Computed values

At the QSGW with the vertex level, BaTe2O6 (space group Cmcm) shows a fundamental gap from vertex-corrected quasiparticle self-consistent GW of 4.47 eV and a smallest direct gap in vertex-corrected quasiparticle self-consistent GW of 5.13 eV.